{"formula": "amorphous Si₃N₄ film surface with NH₂ and NH site densities of 4.3 and 4.3 nm⁻², respectively", "case": "reaction N-[C3H7Cl2Si]* + Ru(EtCp)2 → N-Ru(EtCp)* + [C3H7Cl2Si]EtCp (Ru(EtCp)2 = bis(ethylcyclopentadienyl)ruthenium) at a full inhibitor layer of trichloro(propyl)silane (bound by Si(nPr)Cl3 + H* → SiC3H7Cl2* + HCl; 2.6 per nm²), 1.16 nm² cell, gas at 10 Pa", "xc": "transition-state theory on HSE06-D3(BJ)//r2SCAN+rVV10", "remark": "not checked against measurements; from a constrained structure, not a true saddle; its edge-sharing tetrahedra may be unusually reactive; one patch of a glass that a learned potential made; the final products' energy is unknown; the slab has a lower form; with estimated vibrations", "log10 of the net rate per site in s⁻¹, ignoring competing reactions (150 °C)": -67.9, "log10 of the net rate per site in s⁻¹, ignoring competing reactions (250 °C)": -55.2, "log10 of the net rate per site in s⁻¹, ignoring competing reactions (350 °C)": -46.6}
{"formula": "clean tungsten (110) surface", "case": "reaction Hf(NMe2)4 → Hf(NMe2)3* + NMe2* (Hf(NMe2)4 = tetrakis(dimethylamido)hafnium) at a full inhibitor layer of butyl(dimethylamino)dimethylsilane (bound by SiMe2(nBu)(NMe2) → SiC8H20N* + ½ H2; 2.0 per nm²), 1.48 nm² cell, gas at 10 Pa", "xc": "transition-state theory on optB88-vdW//r2SCAN+rVV10", "remark": "not checked against measurements; a product has no bond to the surface, and might desorb; the product can fall back, so it assumes a further step that takes 1 s; with estimated vibrations", "log10 of the net rate per site in s⁻¹, ignoring competing reactions (150 °C)": -26.7, "log10 of the net rate per site in s⁻¹, ignoring competing reactions (250 °C)": -24.7, "log10 of the net rate per site in s⁻¹, ignoring competing reactions (350 °C)": -23.8}
{"formula": "OH-terminated amorphous HfO₂ (6.7 OH nm⁻²)", "case": "reaction O-H* + Hf(OtBu)4 → O-Hf(OtBu)3* + tBuOH (Hf(OtBu)4 = tetrakis(tert-butoxo)hafnium) at a full inhibitor layer of trimethoxy(propyl)silane (bound by Si(nPr)(OMe)3 + H* → SiC5H13O2* + CH4O; 2.5 per nm²), less one molecule per cell,, 1.19 nm² cell, gas at 10 Pa", "xc": "transition-state theory on r2SCAN+rVV10", "remark": "not checked against measurements; crowded by its periodic images; from a constrained structure, not a true saddle; one patch of a glass that a learned potential made; the top may be a constrained point on the way into the layer; with estimated vibrations", "log10 of the net rate per site in s⁻¹, ignoring competing reactions (150 °C)": -8.6, "log10 of the net rate per site in s⁻¹, ignoring competing reactions (250 °C)": -8.5, "log10 of the net rate per site in s⁻¹, ignoring competing reactions (350 °C)": -8.5}
{"formula": "OH-terminated amorphous SiO₂ (4.1 OH nm⁻²)", "case": "reaction OH* + aniline → NHPh* + H2O, 1.45 nm² cell, gas at 10 Pa", "xc": "transition-state theory on rev-vdW-DF2//r2SCAN+rVV10", "remark": "this method missed its lab check on sticking probabilities; one patch of a glass that a learned potential made; the slab has a lower form", "log10 of the net rate per site in s⁻¹, ignoring competing reactions (150 °C)": -9.1, "log10 of the net rate per site in s⁻¹, ignoring competing reactions (250 °C)": -7.6, "log10 of the net rate per site in s⁻¹, ignoring competing reactions (350 °C)": -6.6, "log10 of the net rate per site in s⁻¹, ignoring competing reactions (450 °C)": -5.8}
{"formula": "OH-terminated amorphous Al₂O₃ (7.2 OH nm⁻²)", "case": "reaction OH* + HCOOH → O2CH* + H2O, 1.11 nm² cell, gas at 10 Pa", "xc": "transition-state theory on optB88-vdW//r2SCAN+rVV10", "remark": "r2SCAN+rVV10 missed its lab check on sticking probabilities; includes a surface proton's move; one patch of a glass that a learned potential made; other bonds change too; the slab has a lower form; with estimated vibrations", "log10 of the net rate per site in s⁻¹, ignoring competing reactions (150 °C)": 3.3, "log10 of the net rate per site in s⁻¹, ignoring competing reactions (250 °C)": 4.0, "log10 of the net rate per site in s⁻¹, ignoring competing reactions (350 °C)": 3.8, "log10 of the net rate per site in s⁻¹, ignoring competing reactions (450 °C)": 3.7}
{"formula": "OH-terminated disordered RuO₂ layer on Ru(0001) at 3.8 OH/nm², modelling native ruthenium oxide", "case": "reaction O-[C3H9Si]* + Hf(NMe2)4 → O-Hf(NMe2)3* + [C3H9Si]NMe2 (Hf(NMe2)4 = tetrakis(dimethylamido)hafnium) at a full inhibitor layer of (dimethylamino)trimethylsilane (bound by SiMe3(NMe2) + H* → SiC3H9* + C2H7N; 2.5 per nm²), 1.57 nm² cell, gas at 10 Pa", "xc": "transition-state theory on r2SCAN+rVV10", "remark": "not checked against measurements; a structure isn't fully relaxed; an upper limit; from a constrained structure, not a true saddle; one patch of a glass that a learned potential made; the final products' energy is unknown; the true top may be higher; with estimated vibrations", "log10 of the net rate per site in s⁻¹, ignoring competing reactions (150 °C)": -24.9, "log10 of the net rate per site in s⁻¹, ignoring competing reactions (250 °C)": -21.1, "log10 of the net rate per site in s⁻¹, ignoring competing reactions (350 °C)": -18.6}
{"formula": "clean copper (111) surface", "case": "reaction Hf(OtBu)4 → C16H35HfO4* + H* (by C-H scission; Hf(OtBu)4 = tetrakis(tert-butoxo)hafnium) at a full inhibitor layer of butanethiol (bound by BuSH → C4H9S* + ½ H2; 6.1 per nm²), less one molecule per cell,, 1.48 nm² cell, gas at 10 Pa", "xc": "transition-state theory on optB88-vdW//r2SCAN+rVV10", "remark": "not checked against measurements; a surface atom is drawn up, over an unknown barrier; an unconfirmed saddle; assumes that the H is carried off; with estimated vibrations", "log10 of the net rate per site in s⁻¹, ignoring competing reactions (150 °C)": -18.2, "log10 of the net rate per site in s⁻¹, ignoring competing reactions (250 °C)": -15.8, "log10 of the net rate per site in s⁻¹, ignoring competing reactions (350 °C)": -14.1}
{"formula": "bare Ru(0001)", "case": "reaction Ru(tmm)(CO)3 → C7H5O3Ru* + H* (by C-H scission; Ru(tmm)(CO)3 = tricarbonyl(trimethylenemethane)ruthenium) at a full inhibitor layer of 3-hexyne (bound by hexyne → C6H9* + ½ H2; 3.2 per nm²), 1.57 nm² cell, gas at 10 Pa", "xc": "transition-state theory on optB88-vdW//r2SCAN+rVV10", "remark": "not checked against measurements; assumes that the H is carried off; the inhibitors move aside, over an unknown barrier; with estimated vibrations", "log10 of the net rate per site in s⁻¹, ignoring competing reactions (150 °C)": -19.6, "log10 of the net rate per site in s⁻¹, ignoring competing reactions (250 °C)": -16.1, "log10 of the net rate per site in s⁻¹, ignoring competing reactions (350 °C)": -13.7}